Calculated properties

Within ωB97M-V/C-PCM//B3LYP-D4, the H<sub>3</sub>O⁺-promoted hydrolysis of the Si–N bond of the Si3N4 model cluster Si(NH<sub>2</sub>)<sub>3</sub>-NH<sub>2</sub> in water (plus 6 explicit H2O, etchant conc. 1 M, proceeding associatively) (remark: this method missed its lab check; the change with temperature is unreliable; ωB97M-V's Si-N barriers are far below those from measured etch rates) is found to have a log10(k<sub>Eyring</sub>/s⁻¹) per bond at 80 °C with 1 mol/L etchant of 8.6 and a log10(k<sub>Eyring</sub>/s⁻¹) per bond at 160 °C with 1 mol/L etchant of 9.8.